When an O atom (in O4Ru; bonded to Ru) of reacted RuO4 (split into O3Ru (on Ga and N) and O (on Ga)) on bare, unpassivated (10-10) GaN (θ = 1.01 nm⁻²) is calculated with r²SCAN+rVV10 (remark: other products may be lower), the r(O-Ru) is 1.67 angstrom and the height above the topmost non-hydrogen atom of the adsorbate-free surface is 3.4 angstrom.